First-principles data

r²SCAN ΔSCF on r²SCAN+rVV10 geometries predicts that a surface Hf atom (bonded to 6 O, and to O of the adsorbate; 1.6 Å below the adsorbate-free surface's top heavy atom; one of 3 alike) beside intact adsorbed Mo(CO)6 on hydroxylated monoclinic HfO2(-111) surface (2.3 terminal OH/nm², 2.3 bridging OH/nm²) (coverage = 0.76/nm2) (remark: its lab check passed, but had no case like this; its calibration, in a metal, may not carry over; a bond of the surface opens; less sure for a transition metal in a compound) has a core-level Hf 4f7/2 binding energy (from the vacuum level of the adsorbate-free surface, calibrated to one measured line) of 21.41 eV.